Simulation summary

[binary-encounter-Bethe (BEB) theory on G0W0 levels//ωB97X-D3(BJ)] gaseous SiH3Et, name: ethylsilane (remark: not checked against measurements): electron energy at the peak of the ionization cross section = 67 eV
[binary-encounter-Bethe (BEB) theory on G0W0 levels//ωB97X-D3(BJ)] gaseous GeMe2Et, name: ethyldimethylgermanium (remark: not checked against measurements): total electron-impact ionization cross section at 50 eV = 16.4 Å², total electron-impact ionization cross section at 70 eV = 16.9 Å², total electron-impact ionization cross section at 100 eV = 16.0 Å², total electron-impact ionization cross section at 200 eV = 12.2 Å², total electron-impact ionization cross section at 500 eV = 6.96 Å², total electron-impact ionization cross section at 1000 eV = 4.17 Å²
[r²SCAN] alpha-quartz silicon dioxide, sodium–gallium complex (Naᵢ–Ga_Si), charge 0: Bader charge of O (one atom 3.3 Å from the defect's centre) = -1.64 e, Bader charge of O (one atom 3.4 Å from the defect's centre) = -1.64 e, Bader charge of O (mean over 2 atoms 3.5 Å from the defect's centre) = -1.64 e, Bader charge of Si (one atom 3.5 Å from the defect's centre) = 3.25 e, Bader charge of Si (one atom 3.9 Å from the defect's centre) = 3.25 e, Bader charge of Si (one atom 4.1 Å from the defect's centre) = 3.26 e
[HSE] cubic boron arsenide, tantalum interstitial migration, path: the lowest for long-range travel, charge 0 (remark: a rival form or path lies close; not checked against measurements): migration volume (positive if pressure raises the barrier) = 7.7 Å³, slope of the migration barrier with tensile biaxial strain in the (001) plane (minimum over orientations) = -137 meV/%, slope of the migration barrier with tensile biaxial strain in the (001) plane (maximum over orientations) = -89 meV/%, slope of the migration barrier with tensile strain under uniaxial stress along [110] (minimum over orientations) = -207 meV/%, slope of the migration barrier with tensile strain under uniaxial stress along [110] (maximum over orientations) = 115 meV/%
[r²SCAN] GaSb (space group F-43m), in shear on (110) along [001], other stresses relaxed: true shear stress (at 1.4% shear strain) = 0.61 GPa, true shear stress (at 3.5% shear strain) = 1.52 GPa, true shear stress (at 7% shear strain) = 3.01 GPa, true shear stress (at 10.5% shear strain) = 4.46 GPa, true shear stress (at 14% shear strain) = 5.74 GPa, true shear stress (at 17.5% shear strain) = 6.91 GPa
[DD-PBE0 on HSE06 geometries] diamond cubic silicon (space group Fd3̄m, No. 227), tellurium–tellurium complex (Te_Si–Te_Si), charge +1, spin 1/2, about C3v symmetry, nucleus: Si with 4 Si at 2.35 to 2.36 Å, 5.73 Å from the atom with the most spin, mean of 6 alike (remark: probably depends on the cell's size; the isotropic part lacks core polarization): isotropic ²⁹Si hyperfine coupling a = -17.2 MHz, axial ²⁹Si hyperfine coupling b (A∥ = a + 2b) = -0.31 MHz
[DD-PBE0 on HSE06 geometries] corundum (aluminum oxide), zirconium–lanthanum complex (Zr_Al–La_Al), charge +2, spin 1/2, about C1 symmetry, nucleus: O with 4 Al at 1.88 to 2.24 Å and 1 O at 2.09 Å, with the most spin: isotropic ¹⁷O hyperfine coupling a = -65.8 MHz, axial ¹⁷O hyperfine coupling b (A∥ = a + 2b) = -90.9 MHz, quadrupole coupling eQVzz/h of ¹⁷O = -9.16 MHz, net spin on the atom (in its Voronoi cell) = 0.551 electrons
[r²SCAN] Pt diffusion along the coincidence interface of Rh(111) with Al-terminated α-Al₂O₃(0001), matched at 3:1 surface cells, rotated by 30°, Al2O3 strained by -2.2% and -2.2% (remark: this method missed its lab check; an idealized interface; the cell's two interfaces act on each other across the thin layer): activation energy including any defect formation (along [-101]) = 2.64 eV, activation energy including any defect formation (along [1-21]) = 2.64 eV, activation energy in the easiest direction minus the bulk's = -0.97 eV, activation energy in the easiest direction minus the bulk's, plus the segregation energy = -0.95 eV